{"formula": "Cd5S3Te3Zn", "sg": "No. 8", "xc": "Stillinger-Weber (force field)", "average volume per atom [Å³/atom]": 28}
{"formula": "AgCuGeHgSe4", "sg": "No. 39", "xc": "mBEEF", "remark": "doubtful: it includes the strain energy of another functional's geometry", "E_form [eV atom⁻¹]": -0.2}
{"formula": "Au5In", "sg": "No. 155", "xc": "PET-OMat-S (machine-learned potential)", "remark": "without LO-TO splitting", "highest-frequency Γ mode without LO–TO splitting [1/cm]": 138}
{"formula": "La2O6SnSr", "sg": "No. 146", "case": "biaxially strained by +2% in the (0001) plane, cell otherwise fixed", "xc": "GW (G0W0@r²SCAN)", "calculated bandgap energy [eV]": 5.1}
{"formula": "AgIn2LiSe8Sn2", "sg": "No. 44", "xc": "PET-OMAD-S (machine-learned potential)", "E_form [eV atom⁻¹]": -0.5}
{"formula": "GaLi2MnSe4", "sg": "No. 10", "case": "magnetic moments reversed on every other (010) plane", "xc": "N12", "net spin moment [μ_B/atom]": 0.0}
{"formula": "CoCu4S7Si2", "sg": "No. 5", "xc": "WC", "remark": "not the ground state; doubtful: it includes the strain energy of another functional's geometry", "E_form [eV atom⁻¹]": -0.4}
{"formula": "Cu3ClI2", "sg": "Imm2", "xc": "HSE06", "calculated smallest direct gap [eV]": 2.460, "hole eff. mass (directional harmonic avg.) [m₀]": 0.556}
{"formula": "Ba2Y2Sn2O", "sg": "I4/mmm", "case": "on the lattice of Ba2Y2Ge2O", "xc": "HSE06", "calculated bandgap energy [eV]": 0.0}
{"formula": "InMg5Pd", "sg": "No. 123", "xc": "rSCAN", "average volume per atom [Å³/atom]": 21}
{"formula": "orthorhombic OsB2", "sg": "Pmmn", "xc": "PBEsol", "electronic DOS in a window of about ±0.2 eV centered on the Fermi energy [states/eV per atom]": 0.205}
{"formula": "Mn4Fe2GeSi", "sg": "P-4m2", "case": "-1.2% biaxial strain in the (001) plane", "xc": "PBEsol", "remark": "doubtful", "lattice parameter along the a axis [Å]": 3.898, "lattice constant c [Å]": 5.664, "calculated density [g cm⁻³]": 8.336, "mean distance to the closest neighbouring atom [Å]": 2.401, "shortest Mn–X distance (X in the first shell) [Å]": 2.393, "largest Mn–ligand distance in the first coordination shell [Å]": 2.888}